formula; symmetry; system; functional; remark; result
SiH4 adsorbed on Si-terminated IrSi(011) (axes b < a < c) precovered with 2.5 CH2CHCH2 per nm²; -; 1.57 nm² of surface per periodic cell; rev-vdW-DF2; -; Si–H bond distance in the adsorbate 1.49 Å
gaseous NbS; -; name: niobium monosulfide; G0W0@ωB97X-D3(BJ)//ωB97X-D3(BJ); not checked against measurements; "IE of occupied level 1, numbered from the top with degenerate levels merged 7.4 eV; IE of occupied level 2, numbered from the top with degenerate levels merged 7.5 eV; IE of occupied level 3, numbered from the top with degenerate levels merged 9.5 eV; IE of occupied level 4, numbered from the top with degenerate levels merged 10.0 eV; IE of occupied level 5, numbered from the top with degenerate levels merged 10.3 eV; IE of occupied level 6, numbered from the top with degenerate levels merged 19.3 eV"
bare Cu(111) slab; -; C atom (bonded to 3 H and Al) of intact adsorbed AlMeCl2, at a coverage of 1.14/nm²; r²SCAN+rVV10; -; "d_C-H 1.09 Å; d_C-Al 1.95 Å; height along the surface normal, measured from the adsorbate-free slab's topmost heavy atom 3.4 Å"
ordered Mg0.25Zn0.75Se; P-43m; Re_Zn center, atomically ordered alloy; HSE; -; lowest stable defect charge state 0.00 e
silanol-terminated SiO2(101) in the α-cristobalite structure, α_OH = 4.9 OH/nm² (single silanols only); -; "reaction O-Sb(OEt)2* + H2O + H2O → O-Sb(OH)(OEt)* + EtOH + H2O (co-reactant's ligand exchange; following O-H* + Sb(OEt)3 → O-Sb(OEt)2* + EtOH; the grafted Sb is bonded to one O of the surface), cell cross-section 1.63 nm² parallel to the surface"; transition-state theory on r²SCAN+rVV10; "this method missed its lab check on barriers; the products lie above the transition state"; "log10 of the rate constant in s⁻¹ from the adsorbed state at 100 °C 3.4; log10 of the rate constant in s⁻¹ from the adsorbed state at 200 °C 5.1; log10 of the rate constant in s⁻¹ from the adsorbed state at 300 °C 6.3; log10 of the rate constant in s⁻¹ from the adsorbed state at 400 °C 7.1"
H diffusion along the (11-21)[1-100] symmetric tilt grain boundary in hcp Ru; -; -; GGA-PBEsol; the same calculation in r2SCAN missed its lab check; "activation enthalpy of diffusion in the [1-100] direction, including any defect formation enthalpy 0.55 eV; activation enthalpy of diffusion in the [11-2-6] direction, including any defect formation enthalpy 0.55 eV; activation energy difference relative to bulk diffusion, along the easiest direction -0.03 eV; effective boundary activation energy with segregation, Q_gb + E_seg, minus the bulk activation energy (lowest-Q direction) -0.02 eV"
interstitial hydrogen near the SiO2/Si(111) heterointerface; -; d = 0.8 Å from interface 2 into the a-SiO2, q = +1: bonded to 1 O, q = -1: bonded to 1 Si, Fermi level at the valence-band maximum of Si, relative to H2 molecules; HISS; "one site in one model; not checked against measurements"; "formation energy, charge state +1 0.50 eV; formation energy, charge state -1 2.40 eV"
Al_6 cluster on the bare buckled-dimer Si(100) surface in its p(2×2) cell; -; lowest-energy isomer identified, without surface reaction; GGA-PBEsol; "the same calculation in r2SCAN+rVV10 missed its lab check; the flat form isn't level"; fragmentation energy into adsorbed clusters of 4 and 2 atoms -0.38 eV
substitutional Ta on Ru sites at the Σ3 (111)[1-10] STGB in CsCl-structured RuAl; -; solute coverage 1.62 atoms/nm²; RPBE; not checked against measurements; segregation energy relative to the equivalent site in bulk RuAl (negative if bound), most stable site -0.48 eV
amorphous InZnO_x (In/Zn = 1/2); -; "In atom (bonded to 6 O; 3.60 Å from the defect) at an O vacancy holding one H (charge -1; as H on metal; the missing O was bonded to 4 Zn; nearest metals Zn at 1.6 Å, Zn at 1.6 Å, Zn at 1.8 Å, Zn at 2.1 Å and Zn at 3.3 Å)"; LAK on r²SCAN geometries; "such values missed their lab check, which had only other elements; a learned potential made the glass; it may ionize in a larger cell; metals trap two of the electrons, and in HSE06 such forms are almost never as stable as charge +1"; ¹¹⁵In nuclear quadrupole coupling constant (C_Q) -264 MHz
zinc-blende ZnS; F-43m; vanadium substitutional on zinc; HSE; this method missed its lab check on levels; PL band width W(300 K) for hole capture by the 0 state 0.39 eV
amorphous mixed oxide of indium, gallium and zinc in the atomic proportions 3:2:1; -; O atom (bonded to 2 In and 2 Ga at 1.89 to 2.47 Å), undefected host, quenched structure no. 8; LAK on r²SCAN geometries; "such values missed their lab check; a learned potential made the glass"; nuclear quadrupole coupling constant C_Q of ¹⁷O 3.83 MHz
an adlayer of MoO2 on Mo(111); -; 1.2 nm² cell; rev-vdW-DF2; -; "work function at a coverage of 5.0 per nm² 4.99 eV; mean Bader partial charge summed over each adsorbate, at 5.0 adsorbates per square nanometer -1.05 e; work function at a coverage of 5.8 per nm² 5.51 eV; mean Bader partial charge summed over each adsorbate, at 5.8 adsorbates per square nanometer -0.79 e; work function at a coverage of 6.7 per nm² 5.56 eV; mean Bader partial charge summed over each adsorbate, at 6.7 adsorbates per square nanometer -0.69 e"
BAs (F-43m) with a substitutional carbon concentration of 2.3×10²¹ cm⁻³ (6.25% of the arsenic sublattice); -; neutral dopants on a regular lattice, r2SCAN cell of the dopant-free crystal, SOC off; HSE06 on r²SCAN geometries; not checked against measurements; "valence band maximum minus Fermi energy for the pristine crystal with an equal number of holes in the rigid-band picture 0.592 eV; DOS(E_F) of the pristine host under equivalent rigid-band hole doping 6.4e+21 per eV per cm³"
aqueous cleavage of the Si-Ge bond of SiH-Ge at a corner of a ten-atom cage cut from silicon and capped with H, as on a (111) face, with Si elsewhere (a cluster model of SiGe) by F⁻; -; 3 added explicit waters, c(etchant) = 1 mol/L, along the associative path; ωB97M-V/SMD//B3LYP-D4; "this method missed its lab check; no saddle was found, so a constrained structure stands in for it"; "E_el(TS2, Si–Ge cleavage) − E_el(separated reactants) 17.2 kJ/mol; electronic energy change from the separated reactants to the third transition state, in which a new Si–O bond is formed 21.3 kJ/mol"
Ru/o-ZrO2/Ru stack in short circuit ((111)-oriented Pca2_1 film, (0001)-oriented metal); -; 6 cation planes thick, hcp Ru strained to fit the film, abrupt single-domain model, polarization counted from cubic fluorite, with 1/2 F added for each outermost cation at its top interface; PBEsol on r²SCAN+rVV10 geometries; not checked against measurements; E_up − E_down per unit area -0.28 J/m^2
single palladium atom adsorbed on a suspended GaS monolayer; -; -; HSE; "the same atoms are lower as another defect; such values missed their lab check"; "transition level ε(0/-) measured from the VBM 2.91 eV; transition level ε(0/-) measured down from the CBM 0.33 eV; absolute (0/-1) transition level (vacuum level = 0) -3.86 eV"
bare (110)-oriented In0.5Ga0.5As substrate; -; "etch step *In + *AsH2 + HF(g) → *In-F + AsH3(g) (HF turning AsH2 into AsH3, with its F going to In; once the site has reacted with 2 HF), computational cell spanning 1.46 nm² in the surface plane"; HSE06-D3(BJ)//r²SCAN+rVV10; "not checked against measurements; a higher saddle may lie on the way; the alloy is an ordered stand-in; the barrier may be largely the molecule's release from another site; the saddle covers only a later part of the step"; "intrinsic activation barrier (referenced to the adsorbed reactants) 0.44 eV; barrier height relative to the separated reactants -0.04 eV; effective activation energy E_a,eff (largest rise from any state to any subsequent state, desorption included) 1.13 eV"
distorted, bare (100) slab of cubic TaN; -; "C atom (bonded to 2 H and 2 C; 2.7 Å above the adsorbate-free surface's top heavy atom) of intact adsorbed Ru(EtCp)2, at a coverage of 0.65/nm²"; r²SCAN+rVV10; "the thin slab distorts; the surface is metastable, as it has a lower form; a lower magnetic state wasn't used; partly dissociated, with a bond stretched by over 18%; a bond of the surface opens"; "smallest bond length d(C–H) 1.09 Å; longest C–H bond 1.11 Å; min. C-C bond distance 1.49 Å; maximum C–C bond length 1.53 Å"
amorphous Ga-Zn oxide (Ga:Zn = 2:1); -; "Ga atom (neighbours O at 1.86, 1.88, 1.92, 2.01, 2.12 and 2.17 Å; nearest metal Ga at 2.93 Å; 3.55 Å from the defect) at interstitial H (charge +1; as a hydroxyl; nearest metals Ga at 2.4 Å, Ga at 2.5 Å, Zn at 2.5 Å, Ga at 2.6 Å and Ga at 3.4 Å)"; r²SCAN; "such values missed their lab check; a learned potential made the glass; includes a lasting rearrangement of the glass"; "gallium-71 quadrupolar coupling C_Q 28.8 MHz; asymmetry parameter η of the electric field gradient tensor 0.62"
amorphous InGaO_x (In/Ga = 1/2); -; "O atom (neighbours Ga at 1.94 Å (which has 6 O), In at 2.19 Å (5 O), In at 2.22 Å (6 O), In at 2.27 Å (6 O); 2.46 Å from the defect) at interstitial H (charge -1; as H on metal; nearest metals In at 1.7 Å, In at 2.3 Å, Ga at 3.0 Å, In at 3.1 Å and Ga at 3.1 Å)"; r²SCAN ΔSCF; "not checked against measurements; a learned potential made the glass; usually not the lowest form at this charge; without the cell's charged background, about 0.2 eV higher per unit of positive charge"; E_B(O 1s) − ⟨E_B(O 1s, defect-free film)⟩ -0.87 eV
clean 4H-SiC (11-20); -; "Si atom (in C4H12NSi; bonded to 2 C and N, and to C of the surface) of reacted SiMe3(NMe2) (split into C4H12NSi (on C and Si) and CH3 (on Si)), at a coverage of 0.93/nm²"; PBEsol ΔSCF on r²SCAN+rVV10 geometries; "its lab check passed, but had no case like this; other products may be lower"; "Si 2p3/2 core ionization energy (relative to the vacuum level of the surface with no adsorbate, calibrated using one experimental peak) 106.76 eV; Si 2p3/2 CLS relative to the substrate component 1.19 eV"
N migration toward the Al/Rh-terminated (110) face of RhAl from just beneath it; -; N coverage 5.3 nm⁻² (4 per cell), least strongly bound atom, lowest-energy site at depth 2.15–4.3 Å → lowest-energy subsurface site at depth ≤ 2.15 Å, others stay on the surface; r²SCAN+rVV10 on rescaled rev-vdW-DF2 geometries; "not checked against measurements; not the effective barrier, as the route passes a lower minimum that would trap the atom"; saddle-point energy relative to the initial site, ZPE not included 0.80 eV
perfect crystal of fluorite NiSi2; -; mode I loading normal to (111) at 0 K, fixed cross-section, no shear, slip suppressed by the minimum cell size, tension positive; GGA-PBEsol; -; "normal stress at 18% strain 24.8 GPa; normal stress at 21% strain 26.2 GPa; normal stress at 24% strain 27.7 GPa; normal stress at 27% strain 29.0 GPa; normal stress at 30% strain 29.9 GPa; normal stress at 33% strain 30.6 GPa"
amorphous GaZnO_x (Ga/Zn = 1/2); -; O atom (neighbours Zn at 1.86 Å (which has 3 O), Zn at 1.95 Å (4 O), Zn at 1.96 Å (4 O), Zn at 2.08 Å (4 O)), quenched structure 6, no defects, broadening of 1 eV, energy axis shifted so the ZnO peak matches experiment; r²SCAN with half a core hole; "such values missed their lab check; a learned potential made the glass"; "O K-edge XANES onset energy at σ = 0.25 Mb 532.10 eV; centroid energy of the O K-edge absorption spectrum between 528 and 548 eV 539.03 eV; oxygen K-edge absorption peak energy (1st of 3 peaks) 537.2 eV; absorption peak position E_peak at the O K edge (peak 2 of 3) 539.1 eV; energy of the 3rd of 3 peaks in the O K-edge XAS spectrum 544.5 eV"
gas-phase reaction AlMeCl2(NCMe) → AlMeCl2 + MeCN; -; NCMe: acetonitrile; a collision-limit estimate on CCSD(T)//PBE0-D3(BJ); not checked against measurements; "log10 k_∞ (s⁻¹), upper bound, 200 °C 6.8; log10 k_∞ (s⁻¹), upper bound, 300 °C 8.7; log10 k_∞ (s⁻¹), upper bound, 400 °C 10.0"
the gas-phase reaction Re(SiH3)(CO)5 → Re(CO)5 + SiH3; -; -; a collision-limit estimate on PBE0-D3(BJ); not checked against measurements; "log10 k_∞ (s⁻¹), upper bound, 200 °C -12.2; log10 k_∞ (s⁻¹), upper bound, 300 °C -6.9; log10 k_∞ (s⁻¹), upper bound, 400 °C -3.1"
decomposition of SiF3* into SiF2* and F* over the Mo/Si-terminated (110) facet of MoSi2 in its tetragonal phase; -; -; rev-vdW-DF2; this method missed its lab check; forward barrier E_a,fwd, referenced to the adsorbed reactant 0.70 eV
hydroxylated α-Al2O3(0001), with 15.3 bridging OH per nm²; -; "band of the O-H stretch of hydrogen-bonded OH bonded to two Al (the lower in wavenumber of 2 such; one mode per cell) at the reacting site before the step O-SiMe3* + AlMe3 → O-AlMe2* + SiMe4 (earlier: SiMe3(NMe2) binds at O-H and loses NMe2 as HNMe2), 1.4 nm² cell"; rev-vdW-DF2; not checked against measurements; infrared band strength per cell for out-of-plane polarisation 0.1 km/mol
a shorted capacitor of wurtzite Al0.67Sc0.33N (0001) between W(110) electrodes; -; 8 cation planes thick, ordered alloy with zigzag chains of the rarer cation, bcc W strained to fit the film, abrupt single-domain model, with 1 N added for each outermost cation at its top interface, polarized away from the top interface, at the interface that the polarization points away from; r²SCAN+rVV10; "not checked against measurements; an electrode reconstructed"; "interfacial Al–W contact density (Al in the film, W in the electrode) 4.8 per nm²; minimum d(Al–W) across the interface (film Al, electrode W) 3.12 Å; average Al(film)–W(electrode) bond length 3.16 Å"
amorphous mixed oxide of indium, gallium and zinc in the atomic proportions 1:1:4; -; "Zn atom (bonded to 5 O; to 4 O without the defect; 3.67 Å from the defect) at interstitial H (charge -1; as H on metal; nearest metals Zn at 1.6 Å, Ga at 2.2 Å, Ga at 2.6 Å, Ga at 3.0 Å and Zn at 3.1 Å)"; LAK on r²SCAN geometries; "such values missed their lab check; a learned potential made the glass; usually not the lowest form at this charge; includes a lasting rearrangement of the glass"; ⁶⁷Zn quadrupole coupling C_Q (eQV_zz/h) 8.9 MHz
the reaction SiH2Cl2* → SiHCl2* + H* on Si-terminated MnP-type RhSi(011) (axes b < a < c) precovered with 12.6 Si per nm²; -; 1.58 nm² cell; RPBE//rev-vdW-DF2; the search may have missed a lower arrangement of the layer; "E_TS − E(separately adsorbed products) 1.34 eV; transition-state energy relative to the gas-phase reactant 0.84 eV"